SG4 run on Ca8Bi3SbO2 in Amm2, #38 finished: me* = 0.20 m_e
r²SCAN run on Ag2CdSiS2Se2 in C2, -1.6% biaxial strain in the (001) plane finished: me* = 0.17 m_e
HSE run on BaSrRhH5 in Imm2, #44, uniaxial strain ∥ [100]: +1.2% finished: me* = 0.63 m_e
HSE run on Ti2Fe2Rh2GaAl in P-4m2 (remark: doubtful) finished: me* = 0.54 m_e
sX-LDA run on ZrSi3C4 in Amm2, #38 finished: me* = 0.43 m_e
rev-vdW-DF2 run on CoI3 in C2/m, #12, uniaxial strain ∥ [010]: -1.6% (remark: doubtful) finished: me* = 1.12 m_e
BEEF-vdW run on Mg6S4SeTe in Cm, #8 finished: me* = 0.25 m_e
HISS run on SrPtH4 in Immm, #71, sheared by +3.38% between the [001] and [100] axes finished: me* = 0.30 m_e
r²SCAN run on Ca2Ga2O5 in Ima2, -2% biaxial strain in the (001) plane finished: me* = 0.34 m_e
r2SCAN+D3(BJ) run on GaBr2I in C2/m, #12, in the ScBr2I lattice (remark: doubtful) finished: me* = 0.41 m_e
r²SCAN run on GaN in P42/mnm, #136 finished: me* = 0.19 m_e [observed: GaN (P63mc): electron mass = 0.2 m_e]
r2SCAN+D3(BJ) run on CuSiO3 in Pmma, #51, -2.4% (001) biaxial strain, out-of-plane dimension fixed (remark: not the ground state; doubtful) finished: me* = 2.10 m_e